PBEsol on HSE06 geometries predicts that N on O's site next to Nb on Zr's site in monoclinic ZrO2 (P21/c) (charge -1, spin 1/2, on the O site with 4 Zr at a mean 2.21 Å, about C1 symmetry, nucleus: Zr with 6 O at 2.07 to 2.31 Å and 1 N at 2.19 Å, 3.34 Å from the atom with the most spin) (remark: hardly checked against measurements for such a metal; the isotropic part lacks core polarization) has a b(⁹¹Zr) (axial hf coupling, A∥ = a + 2b) of -1.20 MHz.